Computed values

Calculations on an O vacancy in amorphous InGaZnO4 (cooled at 270 K/ps) (168-atom sample no. 2) with HSE06 + transition-state theory with r²SCAN prefactors (remark: a learned potential made the glass; not checked against measurements; corrected for the glass's own relaxation) yield a log10 D0 (cm²/s), q = +2, 100–400 °C of 1.2.